DFT results

r2SCAN+rVV10 predicts that CsLaGeSe4 (P21) has a cesium electric field gradient (Vzz) of 5.45 ×10²¹ V/m², an EFG asymmetry parameter η at the Cs site of 0.41, an absolute value of the nuclear quadrupole coupling constant of cesium of 0.452 MHz, a maximum cesium nuclear quadrupole resonance (NQR) frequency of 0.095 MHz, a lanthanum electric field gradient (Vzz) of -6.66 ×10²¹ V/m² and an EFG asymmetry parameter η at the La site of 0.37.
r2SCAN predicts that CuPd₄Sb (Cmmm) has a copper electric field gradient (Vzz) of -2.18 ×10²¹ V/m², an EFG asymmetry parameter η at the Cu site of 0.19, an absolute value of the nuclear quadrupole coupling constant of copper of 11.6 MHz, a maximum copper nuclear quadrupole resonance (NQR) frequency of 5.83 MHz, an antimony electric field gradient (Vzz) of -1.06 ×10²¹ V/m² and an EFG asymmetry parameter η at the Sb site of 0.91.
r2SCAN gives ScAuOSe (P222₁) a selenium electric field gradient (Vzz) of -18.1 ×10²¹ V/m² and an EFG asymmetry parameter η at the Se site of 0.40.
r2SCAN+rVV10 gives ordered ZrBr₀.₅Cl₁.₅ (P6̄m2) a bromine electric field gradient (Vzz) of 6.49 ×10²¹ V/m², an EFG asymmetry parameter η at the Br site of 0.00, an absolute value of the nuclear quadrupole coupling constant of bromine of 48.4 MHz and a maximum bromine nuclear quadrupole resonance (NQR) frequency of 24.2 MHz.